Computed values

Calculations on tetragonal Zn₂AlPN₄ in I4̄ with PET-OMAD-S (machine-learned potential) yield an atomic volume of 10.4 Å^3/atom.
With r2SCAN, we obtain for rhombohedral Sn₄SSeTe₂ in R3m (fixed Pb₄SSeTe₂ cell) a calculated bandgap energy of 0.44 eV.